We ran r²SCAN with semicore states on a Zn atom (bonded to 4 O at 1.95 to 2.00 Å) in InGaZnO4 in a low-density amorphous state at 5.24 g/cm³ (defect-free, melt-quenched sample 2) (remark: such values missed their lab check; a learned potential made the glass) and found that its ⁶⁷Zn NMR quadrupolar coupling parameter C_Q is -9.0 MHz.